Calculated properties

According to r²SCAN+SOC, a (100)-oriented surface of CaTi$_{2}$Ga$_{4}$ (space group I4/mmm) (6.8 Å thin film) has a density of states within about 0.2 eV of the Fermi energy of 0.727 states/eV per atom. According to r2SCAN meta-GGA, a (001)-oriented surface of V$_{11}$Pt (space group Immm) (6.2 Å thin film) has a density of states within about 0.2 eV of the Fermi energy of 1.404 states/eV per atom. At the r2SCAN meta-GGA level, hexagonal RhB shows a density of states within about 0.2 eV of the Fermi energy of 0.125 states/eV per atom. At the DFT-LDA level, a (100)-oriented surface of Ta$_{4}$AlSi (space group I422) (6.2 Å thin film) shows a density of states within about 0.2 eV of the Fermi energy of 1.191 states/eV per atom. At the HSE06 hybrid DFT level, a (11$\bar{2}$0)-oriented surface of CoPt$_{2}$Pd (space group R$\bar{3}$m) (6.8 Å thin film) shows a density of states within about 0.2 eV of the Fermi energy of 0.430 states/eV per atom, a spin polarization P close to the Fermi level of -36.64 % and a largest atomic spin magnetic moment of 2.473 μB. At the HSE06 hybrid DFT level, a (010)-oriented surface of Au$_{2}$GeBi$_{2}$ (space group P$\bar{1}$) (18.0 Å thin film) shows a density of states within about 0.2 eV of the Fermi energy of 0.351 states/eV per atom. At the r2SCAN meta-GGA level, a (10$\bar{1}$0)-oriented surface of Ti$_{6}$CuGa$_{2}$ (space group P$\bar{6}$2m) (18.8 Å thin film) shows a density of states within about 0.2 eV of the Fermi energy of 1.131 states/eV per atom. According to r²SCAN+D3(BJ)+SOC, a (110)-oriented surface of RhAuCuZn (space group F$\bar{4}$3m) (4.3 Å thin film) has a density of states within about 0.2 eV of the Fermi energy of 0.510 states/eV per atom.